Computed values

Crystal; Symmetry; Case; Theory; Remark; Result
La_Ta in a-Ta39Al14N47; -; averaged over the different sites; r²SCAN; a learned potential made the glass; "QTAIM charge of La 1.48 e; Bader volume of La 18.5 Å³; local magnetic moment of La 0 μ_B; shortest interatomic distance from La 2.34 angstrom"
an extra La atom in porous organosilicate glass (SiCOH) with two methyl groups to three Si; -; charge +1, mean over cells; r²SCAN; the glass is a bond-switching model; "Bader charge of La at the start of migration 2.17 e; M_tot at the migration IS 0.0 μ_B; dNN(La) in the initial state of migration 2.13 angstrom; strain energy of the glass in the initial state of migration 9.26 eV"
hexagonal La2O3; P-3m1, no. 164; complex formed by Ge substituting for La and a vacancy on the O sublattice (GeLa–VO), q = +3, O sites with O–La = 2.73 Å (×6) and O–La = 2.37–2.45 Å (×4), respectively; r²SCAN; -; "Bader partial charge q on one lanthanum atom lying 3.5 Å from the defect center 2.11 e; Bader partial charge q on one lanthanum atom lying 3.7 Å from the defect center 2.09 e; Bader partial charge q on one oxygen atom lying 3.8 Å from the defect center -1.38 e; Bader partial charge q on one lanthanum atom lying 3.9 Å from the defect center 2.10 e; Bader partial charge q on one oxygen atom lying 4.3 Å from the defect center -1.37 e; Bader partial charge q on one oxygen atom lying 4.6 Å from the defect center -1.34 e"